First-principles data

unsupported 8-cation-layer slab model of the brookite TiO$_2$ (010) surface, indexed on a 9.2 × 5.4 × 5.1 Å cell, bare / PBEsol on r²SCAN+rVV10 geometries (remark: not checked against measurements) / surface energy per unit area (mean of both faces) 0.9 J m-2 / absolute vacuum-level difference between the two surfaces 0.01 eV
Pd single atom + V_S(top) in free-standing 1T-TiS$_2$ monolayer / r²SCAN+rVV10 (remark: not checked against measurements; assumes that the spin changes freely) / energy barrier for penetration through the sheet from above, measured from the landing site 1.10 eV / through-sheet diffusion barrier from below, starting at the landing site 1.05 eV
LiRuGa2 (space group Fm-3m) / r2SCAN (remark: not checked against measurements) / Sharvin conductance per unit area through the (001) plane 0.857 ×10¹⁵ S/m² / Sharvin conductance per unit area through the (110) plane 0.853 ×10¹⁵ S/m² / Sharvin conductance per unit area through the (111) plane 0.847 ×10¹⁵ S/m² / orientation-averaged ballistic conductance per unit area 0.855 ×10¹⁵ S/m²
a-In$_2$O$_3$, In atom (bonded to 6 O; 3.89 Å from the defect) at an O vacancy (charge +2; the missing O was bonded to 4 In; nearest metals In at 2.5 Å, In at 2.6 Å, In at 2.6 Å, In at 2.8 Å and In at 3.3 Å) / r2SCAN (remark: not checked against measurements; a learned potential made the glass; without the cell's charged background, about 0.2 eV higher per unit of positive charge; with the core hole its sign may differ) / initial-state In 1s core-level shift (CLS) from the mean In binding energy in the defect-free film -0.34 eV / initial-state In 1s core-level binding energy shift relative to the same atom in the defect-free structure -0.19 eV